Simulation summary

- Bi1 Ge1 Se2 Y4 (space group No. 74), under an applied pressure of 1.5 GPa: r²SCAN density of states within about 0.4 eV of the Fermi level 0.264 states/eV per atom
- ordered Nb0.5Ta0.5Co5 (space group No. 149), under an applied pressure of 1.5 GPa: TM net moment 1.00 μB/atom
- Ge2Sb2Se5 (space group Cm): r²SCAN shortest distance from Sb to its first shell of neighbours 2.617 Å, longest distance from Sb to its first shell of neighbours 3.219 Å
- H2 N1 Tl1 (space group No. 11), +1.5% biaxial strain parallel to (001): vdW-DF2 (remark: doubtful: a label or description may not fit the structure that was computed) calculated band gap 0.80 eV
- Ca5PdAg4 (space group P4/mmm), +1% uniaxial strain along [100], other dimensions held: rev-vdW-DF2 calculated band gap 0.00 eV
- As1 Ga6 N1 P4 (space group No. 156), under an applied pressure of 10 GPa: HSE06 (remark: doubtful: the run may have ended in a false, metastable or unconverged electronic or spin state) calculated smallest direct gap 0.212 eV
- Cs6BiSbSe6 (space group R3m): TASK (remark: doubtful) hole mass (harmonic mean over directions) 3.350 m_e
- O6 Pb1 Sr2 U1 (space group No. 225): GGA-PBEsol energy of formation -2.50 eV/atom
- Fe4 Mn1 Ni1 Pd2 (space group No. 123): r²SCAN net moment 2.12 μB/atom
- Ba2 O8 Ru3 (space group No. 12): optB88-vdW (remark: doubtful: it includes the strain energy of another functional's geometry) energy of formation -1.86 eV/atom
- Al2 As4 Ga4 P1 Sb1 (space group No. 8): HSE06 mean distance from the Ga site to its 4 nearest neighbours 2.480 Å
- Os1 Pt3 Si4 Y2 (space group No. 115), +2.4% (001) biaxial strain, out-of-plane dimension fixed: HISS+SOC density of states within about 0.2 eV of the Fermi level 0.230 states/eV per atom
- InAl2GaAs2Bi2 (space group Cm): PET-MAD-S 1.6 (machine-learned potential) (remark: without LO-TO splitting) top optical phonon 323 cm-1
- Mg1 Pb1 S2 (space group No. 156): PET-MAD-S 1.6 (machine-learned potential) energy of formation -1.03 eV/atom
- P1 Si1 (space group No. 186): SevenNet-0 (machine-learned potential) (remark: doubtful: it includes the strain energy of another functional's geometry) energy relative to the Cmc21 structure 246.0 meV/atom
- Ag6Si2O7 (space group P2/c): HSE06 calculated band gap 1.39 eV
- Al2 Fe2 Y1 (space group No. 139): HSE06 (remark: doubtful: it relaxed to a cell whose proportions differ from the given one's by over 8%) calculated band gap 0.00 eV
- In1 La2 Pd2 (space group No. 127): GGA-PBEsol (remark: doubtful) density of states within about 0.2 eV of the Fermi level 0.574 states/eV per atom
- Ru1 Ta2 (space group No. 12): HSE06 calculated band gap 0.00 eV
- Nb1 Ni1 (space group No. 123): MACE-MPA-0 (machine-learned potential) lowest optical phonon at the zone centre (negative if imaginary) 105.8 cm⁻¹
- C2 Ga1 V3 (space group No. 194): PET-OMat-S (machine-learned potential) energy of formation -0.55 eV/atom
- Sn1 Ta2 Te4 (space group No. 44): GGA-PBEsol energy of formation -0.26 eV/atom
- Ni6CuAgAl4 (space group I4/mmm): PET-OMat-S (machine-learned potential) shear modulus (Hill average) 41.98 GPa, Young's modulus (Hill average) 115.3 GPa, elastic constant C11 256.3 GPa, elastic constant C12 54.34 GPa, elastic constant C13 148.2 GPa, elastic constant C33 157.0 GPa
- Ag2 Pd1 Sn1 (space group No. 156): GGA-PBEsol density of states within about 0.2 eV of the Fermi level 0.320 states/eV per atom
- C6H2Br4 (space group No. 14): r2SCAN+D3(BJ) (remark: doubtful) hole mass (harmonic mean over directions) 1.686 m_e
- Ac2 I2 Si1 (space group No. 164): LDA (VWN) calculated band gap 0.22 eV
- As7 Bi1 O12 (space group No. 1): rev-vdW-DF2 energy of formation -1.27 eV/atom
- Nb2AlC MAX phase, under +1.2% shear between [1-100] and [11-20]: r²SCAN density of states within about 0.2 eV of the Fermi level 0.370 states/eV per atom, energy relative to the unstrained cell 0.807 meV/atom, shear stress 1.400 GPa
- As2 La4 Sb1 Te1 (space group No. 10): GGA-PBEsol lowest optical phonon at the zone centre (negative if imaginary) 67.28 cm⁻¹
- Co2 Ni4 Pd1 Pt1 (space group No. 47), uniaxial [100] strain of +0.5%: GGA-PBEsol volume 11.6 Å³/atom
- CsInVCl6 (space group P312), spins up-up-down-down: LDA+U largest spin moment on one atom 2.376 μB, energy relative to the parallel start -0.012 meV per V atom
- VPtGa (space group P63/mmc): LDA (remark: not the ground state; doubtful) density of states within about 0.2 eV of the Fermi level 1.002 states/eV per atom